{"formula": "PdIrSe6", "sg": "P-1", "xc": "r2SCAN+rVV10", "11 component of the elastic stiffness tensor in Voigt notation [GPa]": 167, "12 component of the elastic stiffness tensor in Voigt notation [GPa]": 32.4, "13 component of the elastic stiffness tensor in Voigt notation [GPa]": 24.9, "22 component of the elastic stiffness tensor in Voigt notation [GPa]": 151, "23 component of the elastic stiffness tensor in Voigt notation [GPa]": 0.7, "33 component of the elastic stiffness tensor in Voigt notation [GPa]": 64.4}
{"formula": "C12H12CoN2O6V2", "sg": "P-1", "xc": "r2SCAN+rVV10", "volume per atom [Å³/atom]": 10.3}